A Sn atom (bonded to 4 N) of gaseous tetrakis(dimethylamido)tin (Sn(NMe2)4) (single molecule in vacuum) was studied in HSE06 ΔSCF on r2SCAN+rVV10 geometries, where its core-level Sn 3d5/2 binding-energy shift (relative to Sn bonded to 4 C in gaseous SnMe4) equals 0.30 eV.

A Sn atom (in Cl3Sn; bonded to 3 Cl, and to Si of the surface) of reacted SnCl4 (split into Cl3Sn (on Si) and Cl (on Si)) on hydrogen-passivated Si(100)-2×1 surface with a single H on every dimer atom (coverage 0.85 × 10¹⁴ cm⁻²) was studied in HSE06 ΔSCF on r2SCAN+rVV10 geometries (remark: not checked against measurements; other products may be lower), where its XPS chemical shift of Sn 3d5/2 vs. Sn bonded to 4 Cl in SnCl₄(g) equals -3.38 eV.

Within PBEsol ΔSCF on r2SCAN+rVV10 geometries, a Sn atom (in C6H18N3Sn; bonded to 3 N, and to Ru of the surface) of reacted Sn(NMe2)4 (split into C6H18N3Sn (on Ru) and C2H6N (on Ru)) on Ru(0001) (clean surface) (coverage 0.99 × 10¹⁴ cm⁻²) (remark: not checked against measurements; other products may be lower) is found to have a core-level Sn 3d5/2 binding-energy shift (relative to Sn bonded to 4 N in gaseous Sn(NMe2)4, after adding the adsorbate-free surface's work function) of -0.66 eV.

A surface Sn atom (bonded to F and 5 O; 1.9 Å below the surface's top heavy atom; one of 6 alike) of fluorinated rutile-type SnO₂(110) with 4.7 F/nm² in on-top sites and 4.7 F/nm² in bridge sites was studied in HSE06 ΔSCF on r2SCAN+rVV10 geometries (remark: its lab check passed, but had no case like this), where its binding energy offset of the tin 3d5/2 photoemission peak from the substrate's own peak equals -0.10 eV.

Within r2SCAN ΔSCF on r2SCAN+rVV10 geometries, a Sn atom (in C6H20N3Sn, which has no bond to the surface; bonded to 3 N) of reacted Sn(NMe2)4 (split into C6H20N3Sn (with H2 from the slab, with no bond to the surface) and C2H7N (with H from the slab, with no bond to the surface)) on (111) face of TiN with a full O adlayer, one-third H-capped, occupying the positions of the missing next N layer (coverage 1.08 × 10¹⁴ cm⁻²) (remark: not checked against measurements; an idealized termination; other products may be lower; the hole is probably overscreened in this small cell; a charge-transfer final state, so the main line may lie higher) is found to have a core-level Sn 3d5/2 binding-energy shift (relative to Sn bonded to 4 N in gaseous Sn(NMe2)4, after adding the adsorbate-free surface's work function) of -1.40 eV and a final-state (screening) part of the Sn 3d5/2 shift (relative to Sn bonded to 4 N in gaseous Sn(NMe2)4, after adding the adsorbate-free surface's work function) of -1.15 eV.

A Sn atom (in Cl2Sn; bonded to 2 Cl, and to Si of the surface) of reacted SnCl4 (split into Cl2Sn (on Ni and Si) and 2 × Cl (on Si)) on bare NiSi(010), in the setting Pnma, whose b is the shortest axis (coverage 0.89 per nm²) was studied in r2SCAN ΔSCF on r2SCAN+rVV10 geometries (remark: not checked against measurements; the thin slab distorts; the surface is metastable, as it has a lower form; other products may be lower), where its tin 3d5/2 core-electron binding energy shift (ΔCEBE) from Sn bonded to 4 Cl in gaseous SnCl₄, after addition of the work function of the surface without adsorbate equals -4.58 eV, its initial-state Sn 3d5/2 CLS vs Sn bonded to 4 Cl in SnCl₄(g), after adding Φ of the adsorbate-free surface equals -1.98 eV and its screening contribution to the Sn 3d5/2 binding energy shift with respect to Sn bound to 4 Cl in gaseous SnCl₄, with the work function of the adsorbate-free surface added equals -2.60 eV.

A Sn atom (bonded to 4 Cl, and to O of the surface) of intact adsorbed SnCl4 on amorphous Al₂O₃ surface at a coverage of 7.2 OH per nm² (coverage 0.90 × 10¹⁴ cm⁻²) was studied in PBEsol ΔSCF on r2SCAN+rVV10 geometries (remark: not checked against measurements; one small patch, and a learned potential made the glass; the surface is metastable, as it has a lower form), where its XPS chemical shift of Sn 3d5/2 vs. Sn bonded to 4 Cl in SnCl₄(g) equals -2.45 eV.

A Sn atom (in Br2Sn; bonded to 2 Br, and to 3 Cu of the surface) of reacted SnBr4 (split into Br2Sn (on Cu) and 2 × Br (on Cu)) on Cu(111) (clean surface) (coverage 1.14 × 10¹⁴ cm⁻²) was studied in PBEsol ΔSCF on r2SCAN+rVV10 geometries (remark: not checked against measurements; other products may be lower), where its tin 3d5/2 core-electron binding energy shift (ΔCEBE) from Sn bonded to 4 Br in gaseous SnBr₄, after addition of the work function of the surface without adsorbate equals -3.65 eV.

Within HSE06 ΔSCF on r2SCAN+rVV10 geometries, a Sn atom (bonded to 3 N and C) of gaseous tris(dimethylamido)(isopropyl)tin (Sn(iPr)(NMe2)3) (single molecule in vacuum) is found to have a core-level Sn 3d5/2 binding-energy shift (relative to Sn bonded to 4 C in gaseous SnMe4) of 0.06 eV.

A Sn atom (bonded to 4 N) of gaseous tetrakis(ethylmethylamido)tin (Sn(NEtMe)4) (single molecule in vacuum) was studied in r2SCAN ΔSCF on r2SCAN+rVV10 geometries, where its core-level Sn 3d5/2 binding-energy shift (relative to Sn bonded to 4 C in gaseous SnMe4) equals 0.12 eV, its initial-state part of the Sn 3d5/2 shift (relative to Sn bonded to 4 C in gaseous SnMe4) equals 0.44 eV and its final-state (screening) part of the Sn 3d5/2 shift (relative to Sn bonded to 4 C in gaseous SnMe4) equals -0.32 eV.

Within r2SCAN ΔSCF on r2SCAN+rVV10 geometries, a Sn atom (bonded to 4 O) of gaseous bis(acetylacetonato)tin (Sn(acac)2) (isolated molecule) is found to have a core-level Sn 3d5/2 binding-energy shift (relative to Sn bonded to 4 C in gaseous SnMe4) of 0.65 eV, an initial-state part of the Sn 3d5/2 shift (relative to Sn bonded to 4 C in gaseous SnMe4) of 0.42 eV and a final-state (screening) part of the Sn 3d5/2 shift (relative to Sn bonded to 4 C in gaseous SnMe4) of 0.23 eV.

Within PBEsol ΔSCF on r2SCAN+rVV10 geometries, a Sn atom (bonded to 4 N, and to 2 Rh of the surface) of intact adsorbed Sn(NMe2)4 on Rh(111) (clean surface) (coverage 1.01 × 10¹⁴ cm⁻²) (remark: not checked against measurements; partly dissociated, with a bond stretched by over 18%; at best metastable, as a reacted form is lower) is found to have a core-level Sn 3d5/2 binding-energy shift (relative to Sn bonded to 4 N in gaseous Sn(NMe2)4, after adding the adsorbate-free surface's work function) of -1.05 eV.